r2SCAN+rVV10 run on Na₂InPuBr₆ in R3 finished: ΔE_f = -1.6 eV per atom
DFT-r2SCAN run on AcBS₃ in Pna2₁ finished: ΔE_f = -1.6 eV per atom
DFT-r2SCAN run on Sc₃NiPt₂ in P-3m1 finished: ΔE_f = -1.0 eV per atom
DFT-r2SCAN run on Sc₅Co₄Ga in P4/mmm finished: ΔE_f = -0.4 eV per atom
r2SCAN+rVV10 run on Cs₂SiTe₄ in C2/m finished: ΔE_f = -0.8 eV per atom
r2SCAN+rVV10 run on LiTlPb₂I₆ in R3 finished: ΔE_f = -0.8 eV per atom
DFT-r2SCAN run on Li₃Tb₂YSe₆ in C2/m finished: ΔE_f = -2.0 eV per atom
r2SCAN+rVV10 run on Cs₄Na₂BiAs in P-6m2 finished: ΔE_f = -0.5 eV per atom
DFT-r2SCAN run on Cs₂AgNpO₆ in I4/mmm (remark: Its Ag is formally divalent, but has no moment here. Opposed spins weren't tried, and may lie lower and have a far wider gap, so this state and its values may be false) finished: ΔE_f = -1.9 eV per atom
DFT-r2SCAN run on AgPbInF₆ in P4₂nm finished: ΔE_f = -2.3 eV per atom
r2SCAN+U run on Ti₃Sn₂V(PO₄)₆ in R3 finished: ΔE_f = -2.6 eV per atom
r2SCAN+rVV10 run on RaSr5Te6 in C2/m finished: ΔE_f = -2.0 eV per atom